Calculated properties

a-InGaZnO4 (low density, 4.75 g/cc), O atom (bonded to 2 In and 1 Zn at 1.97 to 2.20 Å), defect-free quenched configuration #1 by r2SCAN with semicore states (remark: such values missed their lab check; a learned potential made the glass) => ¹⁷O C_Q 5.93 MHz